Simulation summary

[r2SCAN meta-GGA] Ag2CuSn (space group #123), lattice fixed to that of Pd2CuSn: electronic DOS in a window of about ±0.2 eV centered on the Fermi energy = 0.252 states/eV per atom, ⟨vF⟩ = 12.16 10⁵ m/s, direction-averaged Drude plasma frequency = 8.446 eV, bare in-plane plasma frequency ωp,ab = 8.356 eV, Drude plasma energy ħω_p along the c axis = 8.622 eV, ⟨ρλ⟩ (orientational average) = 8.969 10⁻¹⁶ Ω m²
[DFT (PBEsol)] AgInAt4 (space group #82), biaxially strained by +1.6% in the (001) plane, cell otherwise fixed: theoretical smallest direct gap = 1.123 eV